Q: What does HSE06 hybrid DFT give for Mg2Cd2Zn2SeS5 (P1, triclinic)?
A: The bulk modulus B is 62 GPa.

Q: What does SG4 give for Zn2SnSe4 (I-42m, tetragonal)?
A: The cell volume per atom is 24.8 Å³/atom.

Task: estimate the GGA-PBEsol result for BaCuGaSn2 (I4mm, tetragonal) (with the lattice vectors of BaPtGaSn2).
Answer: electrical resistivity at 300 K 16.2 μΩ·cm

Task: estimate the PET-OMAD-S (machine-learned potential) result for Ir2CuAl4 (R-3m, rhombohedral) (under +1.5% shear between [1-100] and [11-20]).
Answer: strain-induced change in total energy 0.710 meV atom⁻¹ and shear stress τ 1.044 GPa

Task: estimate the GGA-PBEsol result for Sr3Ga2S6 (I4/mmm, tetragonal).
Answer: near-Fermi-level density of states (DOS, window half-width ≈ 0.4 eV) 0.164 states/eV per atom, G_VRH 12.62 GPa, Young's modulus (Voigt–Reuss–Hill average) 35.26 GPa, elastic stiffness c11 75.29 GPa, elastic stiffness c12 71.93 GPa and elastic stiffness c13 29.40 GPa

Q: What does HSE06 hybrid DFT give for Mg2Pd (I4/mmm, tetragonal)?
A: The calculated electronic band gap is 0.00 eV.

Task: estimate the HSE06 hybrid DFT result for Rb2Li2Cd2Se3S (C2, monoclinic).
Answer: calculated electronic band gap 2.57 eV

Task: estimate the GGA-PBEsol result for Hf2TiN2 (R-3m).
Answer: electrical resistivity at 300 K 72.8 μΩ·cm